DFT results

| Formula | Symmetry | Case | Theory | Remark | Result |
|---|---|---|---|---|---|
| tetragonal hafnium silicate (HfSiO4) | I4_1/amd | Co dopant on a Hf site, charge -1, spin 2, about C2v symmetry, nucleus: O with 1 Si at 1.63 Å, 1 Co at 2.07 Å and 1 Hf at 2.23 Å, 2.07 Å from the atom with the most spin, mean of 2 alike | PBEsol on HSE06 geometries | - | a_iso(¹⁷O) -21.9 MHz; anisotropic ¹⁷O hyperfine coupling constant b (A∥ = a + 2b) -3.20 MHz; oxygen-17 quadrupole coupling constant (QCC) -3.64 MHz; local spin population from Voronoi analysis 0.126 electrons |
| B substituting for Si at the coincidence interface of Si-terminated NiSi2(111) with Ta-terminated WC-type TaN(0001) | - | one solute atom per 0.88 nm², matched at 7:12 surface cells, rotated by 10.9°, TaN strained by -1% and -1% | GGA-PBEsol | the same calculation in r2SCAN missed its lab check; an idealized interface, with no sites tried inside the TaN; the conductor would break within itself first | free-surface minus interface segregation energy per solute atom (Rice-Wang, negative = embrittling), with the solute on the NiSi2 fracture surface 0.73 eV |
| H-terminated Si(110) (apart from the reaction site) | - | band of the antisymmetric deformation of GeH3 bonded to Si (mixed with the antisymmetric deformation of GeH3 bonded to Ge; 2 modes per cell) at the reacting site after the step Ge2H6(g) → GeH3* + GeH3* (at two bonded surface atoms (bare Si and bare Ge)), 1.3 nm² per periodic cell | r²SCAN+rVV10 | the product may have lower forms | proportion of the band due to the named motion 66 % |
| cubic gallium arsenide | - | Ta dopant on a Ga site, charge 0, spin 1, about Td symmetry, nucleus: Ga with 4 As at 2.45 Å, 8.03 Å from the atom with the most spin, mean of 12 alike | PBEsol on HSE06 geometries | the isotropic part lacks core polarization | ⁶⁹Ga isotropic hyperfine coupling 4.48 MHz; b(⁶⁹Ga) (axial hf term, A∥ = a + 2b) 0.17 MHz |
| a-SiO2 surface, OH coverage 4.1 nm⁻² | - | etch step (*O)3Si(OH) + HF(g) + HF(g) → (*O)2SiF(OH) + *OH + HF(g) (HF breaking the Si-O back bond, with a second HF as the proton's relay), Si site with initial Si–O bond lengths of 1.59, 1.61, 1.64 and 1.65 Å, cell area 1.45 nm² | RPBE//r²SCAN+rVV10 | not checked against measurements; one patch of a glass that a learned potential made; one site of one small amorphous model; the surface is metastable, as it has a lower form | initial-state coadsorption energy E_coads for both molecules (negative values indicate binding) -0.82 eV |
| monoclinic gallium(III) oxide | - | Co dopant on a Ga site, net charge 0, at the Ga lattice position having 6 O atoms 1.94 to 2.07 Å away | r²SCAN | such values missed their lab check, which had only other elements; the ground state's spin is unsure | initial-state chemical shift of the Ga 2p binding energy with respect to the defect-free host, averaged over 4 atoms located 3.0 Å from the center of the defect 0.00 eV; initial-state chemical shift of the Ga 2p binding energy with respect to the defect-free host, averaged over 5 atoms located 3.3 Å from the center of the defect -0.01 eV; initial-state chemical shift of the Ga 2p binding energy with respect to the defect-free host, averaged over 2 atoms located 3.4 Å from the center of the defect 0.05 eV |
| the aqueous oxidation of the Ge-Si bond of GeH(OH)2-SiH3 (a cluster model of SiGe) by H2O2 with HCl | - | 3 further explicit waters, etchant at 1 mol/L, its parts already together, multistep oxidation | ωB97M-V/C-PCM//B3LYP-D4 | this method missed its lab check | ΔG of the reactant complex vs. separated reactants (25 °C) 12.9 kJ mol⁻¹; ΔG for forming the first intermediate from the separated reactants at 25 °C, prior to bond cleavage 40.7 kJ mol⁻¹; ΔG(INT2) vs. separated reactants (bond broken, site left vacant, 25 °C) 18.8 kJ mol⁻¹; ΔG‡ of TS3 (step with 3 H transfers) with respect to the separated reactants at 25 °C 37.0 kJ mol⁻¹; relative free energy of intermediate 3 with respect to the isolated reactants (bond broken and not replaced, at 25 °C) -22.7 kJ mol⁻¹; Gibbs energy of the fourth transition state relative to the separated reactants (Ge-O forms, O-O breaks and 2 H transfers, 25 °C) 33.2 kJ/mol |
| nitrogen substituting for silicon with added hydrogen close to the interface between Si3N4 and Si(001) | - | at a depth of 4.3 Å in the Si from interface 1 | HSE | one site in one model; not checked against measurements | binding energy with respect to atomic H (positive = exothermic binding), q = +1 → +1 1.91 eV; Eb vs. free H atom (EF = EV of Si, positive if bound) 2.40 eV |